Simulation summary

PBE run on Cl6KRbSr2 (Cmmm, No. 65) (remark: doubtful: the cell and its end members may not have kept one structure) finished: mixing energy relative to RbSrCl3 and KSrCl3 in the P4/mbm structure = 0.574 meV per atom